First-principles data

## O vacancy next to 2 substitutional N on 2 neighboring O sites, near the interface of amorphous HfO2 on amorphous InGa3Zn2O8, at a depth of 0.7 Å in amorphous InGa3Zn2O8 from interface 1
HSE06 hybrid DFT results
remark: one site in one model
M_tot (spin) for charge state -2: 0.00 μB

## N-containing SiO2 on Si(001), Si dangling bond (backed by three Si, a centre of the Pb family) near the interface, in the silicon, 1.0 Å away from interface 1
HSE06 hybrid DFT results
remark: one site in one model
M_tot (spin) for charge state 0: 1 μB
shortest bond length of the Si atom, to Si, charge state 0: 2.302 Å
IAO partial charge on Si (charge state 0): -0.12 e
highest Hirshfeld atomic spin density, on Si, q = 0: 0.60 μB

## interstitial H defect in the near-interface region of an Al2O3/4H-SiC(0001) stack, 1.2 Å into the amorphous Al2O3 from interface 1, the Si face, (0001), of 4H-SiC against Al2O3, bonded to 1 O at charge +1, bonded to 2 Al at charge -1
HSE06 hybrid DFT results
remark: one site in one model
M_tot (spin) for charge state +1: 0.00 μB
closest-neighbor bond length of the H atom, to O, charge state +1: 0.971 Å
IAO partial charge on H (charge state +1): 0.42 e

## O vacancy plus 2 H near the a-SiO2/a-InGaZnO4 heterointerface, model 2, at a depth of 1.3 Å in amorphous InGaZnO4 from interface 2
HSE06 hybrid DFT results
remark: one site in one model
M_tot (spin) for charge state +2: 0.00 μB